Computed values

[SOGGA] Ba2LiO6Ti (Fm-3m) (remark: doubtful): bulk modulus B = 91 GPa
[LAK] SnGe6Si (R3m) (remark: doubtful: it includes the strain energy of another functional's geometry): formation energy from the elements = 0.1 eV per atom